DFT results

DFT (r2SCAN) run on In3Mg13(20-21) (P-6m2, No. 187) finished: E_surf = 0.7 J m⁻²
DFT (PBEsol) run on Ti4AlN3(20-21) (P63/mmc, No. 194) finished: E_surf = 2.4 J m⁻²
r²SCAN+U run on Fe7GaP8O32(102) (P1, No. 1) finished: E_surf = 0.5 J m⁻²
DFT (r2SCAN) run on Al3PdCa2(20-1) (Cm, No. 8) finished: E_surf = 0.7 J m⁻²
r²SCAN+rVV10 run on SnIrSe (P21/c), (11-1) surface finished: E_surf = 1.4 J m⁻²
DFT (r2SCAN) run on BaGeTeO6 (P312), (2-1-12) surface finished: E_surf = 0.9 J m⁻²
DFT (r2SCAN) run on Mn7Ti5(11-22) (P-3m1, No. 164) finished: E_surf = 2.0 J m⁻²
DFT (r2SCAN) run on Cu2Ba4O7(110) (Cmmm, No. 65) (remark: may be polar) finished: E_surf = 0.9 J m⁻²
r²SCAN+rVV10 run on Al5Sr(10-10) (P6/mmm, No. 191) finished: E_surf = 1.0 J m⁻²
DFT (r2SCAN) run on Co4Fe3(105) (I4/mmm, No. 139) finished: E_surf = 2.8 J m⁻²
rev-vdW-DF2 run on delta-Sb2Te(01-13) finished: E_surf = 0.4 J m⁻²
r²SCAN+rVV10 run on HgCuAgGeTe4(114) (I-4, No. 82) finished: E_surf = 0.5 J m⁻²